Simulation summary

1. baddeleyite (ZrO2), nearest-neighbor Si_Zr–Ge_Zr pair, charge +1, spin 1/2, about C1 symmetry, nucleus: O with 1 Si at 1.67 Å and 2 Zr at 2.44 to 2.61 Å, 2.14 Å from the atom with the most spin: DD-PBE0 on HSE06 geometries ¹⁷O hyperfine coupling (Axx + Ayy + Azz)/3 -68.3 MHz, anisotropic ¹⁷O hyperfine coupling constant b (A∥ = a + 2b) -64.2 MHz, ¹⁷O CQ 6.51 MHz, atomic spin population (Voronoi partitioning) 0.390 electrons
2. ferroelectric orthorhombic HfO2, nearest-neighbor V_O–Zr_Hf pair, charge -1, spin 1/2, on the O site with 4 Hf at a mean 2.18 Å, about C1 symmetry, nucleus: O with 3 Hf at 2.02 to 2.17 Å, 5.48 Å from the atom with the most spin: r2SCAN on HSE06 geometries (remark: the electron may be partly the host's own; in a test radical the isotropic part was over 25% off the all-electron value) ¹⁷O hyperfine coupling (Axx + Ayy + Azz)/3 -7.51 MHz, anisotropic ¹⁷O hyperfine coupling constant b (A∥ = a + 2b) -0.95 MHz